| crystal | symmetry | system | theory | result | measured |
|---|---|---|---|---|---|
| (100) tetragonal Ir2PdSi2 surface | P4/mbm | 17.5 Å thick film | HSEsol+SOC | calculated energy band gap 0.00 eV | - |
| TiAs | P213 | (001) surface, 10.0 Å film | MACE-MPA-0 (machine-learned potential) | surface energy σ 1.12 J m⁻² | - |
| orthorhombic SnO | Pca2_1 | two-dimensional (2D) nanosheet, 1 ML | rev-vdW-DF2 | VBM depth below vacuum 5.49 eV | SnO (P4/nmm): ionisation energy = 4.65 eV (film, p-type, measured in air, photoelectron spectroscopy in air) |
| orthorhombic SmAgPb | Cmc2_1 | - | DFT-PBEsol | calculated energy band gap 0.00 eV | - |
| (100) monoclinic AcHO2 surface | P2_1/m | 13.0 Å thick film | hybrid DFT (HSE06) | distance between the top and bottom atomic planes of the slab 12.79 Å; shortest nearest-neighbor distance 0.959 Å | - |
| monoclinic CuZnHgBSe4 | C2 | - | GW (G0W0 from r2SCAN) | calculated energy band gap 0.85 eV | - |
| tetragonal TaNb2Ir | P4_2/mmc | neutral Ir on the Ta site, simulation box of 32 atoms | DFT-PBEsol | D(E) averaged from about 0.4 eV below to about 0.4 eV above E_F 0.746 states/eV per atom | - |
| YNi4Al | Cmmm | neutral Y vacancy, 36-atom cell, from the pure elements | DFT-PBEsol | formation energy 4.75 eV | - |